First-principles data

1. amorphous SiO$_{2}$ surface with 4.1 OH groups per nm², band of the bend of OH bonded to Hf and Si (one mode per cell) at the reacting site after the step O-H* + O-Hf(OMe)3* → (O)2Hf(OMe)2* + MeOH (earlier: Hf(OMe)4 monomer binds at O-H and loses OMe as MeOH), in-plane cell area of 1.5 nm²: GGA-PBEsol (remark: such values missed their lab check in r2SCAN+rVV10; one small patch, and a learned potential made the glass; the product may have lower forms) ω$_{harm}$ 1025 cm^-1